crystal  symmetry  system  functional  computed band gap [eV]
Hf2CSb  R-3m, rhombohedral  (11-20)-oriented surface, 8.5 Å film  GGA-PBEsol  0.00
BaMg2AgSi  I4mm  -  r²SCAN  0.00